DFT results

With rev-vdW-DF2, we obtain for the reaction Al(Me-amd)I2* → Al(Me-amd)I* + I* on Al-terminated θ-CuAl2(001) (Me-amd: N,N'-dimethylacetamidinate) an Al-I bond length in the transition state (breaking bond) of 4.11 Å, a ν‡ (magnitude of the imaginary frequency, fixed slab) of 12 cm-1, a net Bader charge of the adsorbate at the transition state of -1.81 e and a zero-point energy correction to the forward activation energy of 0.00 eV.
With rev-vdW-DF2, we obtain for AlI* -> Al* + I* on Al/Co-terminated CoAl (110) (remark: an earlier saddle may be higher) an Al-I bond length in the transition state (breaking bond) of 3.96 Å, a ν‡ (magnitude of the imaginary frequency, fixed slab) of 23 cm-1, a net Bader charge of the adsorbate at the transition state of 0.41 e and a zero-point energy correction to the forward activation energy of -0.01 eV.
Calculations on surface decomposition of AlI3* to AlI2* + I* on the Al termination of Al3Ti(110) with rev-vdW-DF2 (remark: it probably has a faster way to split) yield an Al-I bond length in the transition state (breaking bond) of 3.01 Å, a ν‡ (magnitude of the imaginary frequency, fixed slab) of 14 cm-1, a net Bader charge of the adsorbate at the transition state of -1.22 e and a zero-point energy correction to the forward activation energy of 0.00 eV.
With rev-vdW-DF2, we obtain for AlI* -> Al* + I* on Al/Ni-terminated NiAl (110) an Al-I bond length in the transition state (breaking bond) of 2.98 Å, a ν‡ (magnitude of the imaginary frequency, fixed slab) of 29 cm-1, a net Bader charge of the adsorbate at the transition state of 0.32 e and a zero-point energy correction to the forward activation energy of -0.02 eV.
With rev-vdW-DF2, we obtain for the reaction Al(CH3)I2* → Al(CH3)I* + I* on Al-terminated γ-TiAl(110) an Al-I bond length in the transition state (breaking bond) of 3.16 Å, a ν‡ (magnitude of the imaginary frequency, fixed slab) of 17 cm-1, a net Bader charge of the adsorbate at the transition state of -1.08 e and a zero-point energy correction to the forward activation energy of 0.00 eV.
Calculations on the dissociation of adsorbed AlClI2 into adsorbed AlClI and I on the Al/Ir-terminated IrAl(110) surface with rev-vdW-DF2 yield an Al-I bond length in the transition state (breaking bond) of 3.25 Å, a ν‡ (magnitude of the imaginary frequency, fixed slab) of 23 cm-1, a net Bader charge of the adsorbate at the transition state of 0.42 e and a zero-point energy correction to the forward activation energy of 0.00 eV.
Calculations on AlHI2(a) → AlHI(a) + I(a) on the Mo(110) facet with rev-vdW-DF2 yield an Al-I bond length in the transition state (breaking bond) of 3.77 Å, a ν‡ (magnitude of the imaginary frequency, fixed slab) of 44 cm-1, a net Bader charge of the adsorbate at the transition state of -0.42 e and a zero-point energy correction to the forward activation energy of -0.01 eV.
Calculations on the reaction Al(C2H5)2I* → Al(C2H5)2* + I* on Al-terminated Al3Ta(110) with rev-vdW-DF2 yield an Al-I bond length in the transition state (breaking bond) of 3.10 Å, a ν‡ (magnitude of the imaginary frequency, fixed slab) of 11 cm-1, a net Bader charge of the adsorbate at the transition state of -0.84 e and a zero-point energy correction to the forward activation energy of -0.01 eV.
Calculations on AlH3I(a) → AlH3(a) + I(a) on the Cu(111) facet with rev-vdW-DF2 yield an Al-I bond length in the transition state (breaking bond) of 3.29 Å, a ν‡ (magnitude of the imaginary frequency, fixed slab) of 98 cm-1, a net Bader charge of the adsorbate at the transition state of -0.03 e and a zero-point energy correction to the forward activation energy of 0.01 eV.